Nb14B13S (C2) / HSE06 / density of states N(E) averaged over approximately E_F ± 0.4 eV 0.262 states/eV per atom